DFT results

r2SCAN+rVV10 run on fluorinated bixbyite In2O3(111), with 3.4 bridging F per nm², surface F atom (bonded to 2 In; level with the surface's top heavy atom; one of 3 alike) finished: length of the shortest fluorine–indium bond = 2.20 Å, max. F-In bond distance = 2.27 Å